First-principles data

* ScxIn1−xNbO4 (x = 0.9) (P2/c), chemically disordered alloy: HSE06 calculated Eg (with SOC) 5.14 eV
* MgCdTe2 (Pmn21), F on Te's site, site 2a at 0 0.08 0.37, in the growth that favours it most: r2SCAN+rVV10 with HSE06 band edges defect formation energy E^f for a mid-gap Fermi level 1.86 eV
* high-temperature GeS2, native S interstitial: r2SCAN+rVV10 with HSE06 band edges (2+/+) defect level above the top of the valence band 0.45 eV, (2+/+) defect level below the bottom of the conduction band 3.02 eV, (+/0) defect level above the top of the valence band 0.57 eV, donor ionization energy (+/0) 2.90 eV, (0/2-) defect level above the top of the valence band 3.29 eV, (0/2-) defect level below the bottom of the conduction band 0.17 eV
* orthorhombic Na3AgO2 (Ibam), native Na interstitial, in the growth that favours it most: r2SCAN with HSE06 band edges defect formation energy of the +1 charge state for EF at the valence band edge 0.86 eV, defect formation energy of the 0 charge state for EF at the valence band edge 2.94 eV
* (001) monoclinic La2Si3O9 surface (C2/m), outermost layer a half-occupied layer of O, subsurface 2 O and Si, from the bulk band edges: r²SCAN ionization potential (IP) 6.91 eV
* NaMn2H2Si3BO11 (P-1), (001) surface, ending in H (out of NaH) over O, B, O, HO, O, O, Na (out of NaH), Si, Si and O: r2SCAN+U surface formation energy 0.48 J/m^2
* Si2ON2 (Cmc21), Ga on Si's site, in the growth that favours it most: r2SCAN with HSE06 band edges (remark: further charges may be stable) defect formation energy of the 0 charge state for EF at the valence band edge 2.81 eV, defect formation energy of the -1 charge state for EF at the valence band edge 4.23 eV
* Lu0.25Tb0.75VO4 (I41/amd), random alloy: HSE06 (remark: 4f levels left out) calculated bandgap energy 4.49 eV
* rhombohedral ZrS2 (R-3m), Li interstitial: r2SCAN+rVV10 with HSE06 band edges (+/0) defect level above the top of the valence band 1.62 eV, donor ionization energy (+/0) 0.02 eV
* SrNbxGe1−xO3 (x = 0.75) (Pm-3m), chemically disordered alloy: r²SCAN enthalpy of formation -2.92 eV/atom
* double perovskite La2MgPtO6, La-on-Pt antisite: r2SCAN with HSE06 band edges (remark: further charges may be stable) luminescence band width at 300 K for capture of an electron by the defect with charge 0 0.54 eV
* monoclinic Sr2NdTaO6 (P2_1/c), Ta vacancy defect, in the growth that favours it most: r2SCAN with HSE06 band edges defect formation energy of the +3 charge state for EF at the valence band edge 2.87 eV, defect formation energy of the +2 charge state for EF at the valence band edge 4.18 eV, defect formation energy of the 0 charge state for EF at the valence band edge 7.40 eV, defect formation energy of the -1 charge state for EF at the valence band edge 9.08 eV, defect formation energy of the -3 charge state for EF at the valence band edge 13.17 eV, defect formation energy of the -5 charge state for EF at the valence band edge 17.89 eV
* Y6MoO12 (R-3), Nb on Mo's site: r2SCAN with HSE06 band edges 0–0 transition energy for electron capture starting from charge state 0 2.73 eV, lattice relaxation energy for electron capture by the 0 charge state 1.18 eV, average phonon energy ⟨ħω⟩ for electron trapping at a defect of charge 0 52 meV, lower limit on the Huang–Rhys factor for electron capture by a center of charge 0 22.6, classical electron capture barrier for charge state 0 0.51 eV, Eem (radiative e⁻ capture, initial charge 0) 1.55 eV
* (001) tetragonal Ni2CuAl3 surface (P4/mmm), outermost layer a half-occupied layer of Cu, subsurface Al: r²SCAN work function φ 4.64 eV
* Sr4Ir0.25Rh0.75O6 (R-3c), random alloy: r²SCAN average Ir–O nearest-neighbor distance 2.00 Å, average Rh–O nearest-neighbor distance 2.07 Å
* (010) triclinic Ag2Te4O11 surface (P-1), outermost layer 2 O, subsurface O, from the bulk band edges: HSE06 electron affinity 4.18 eV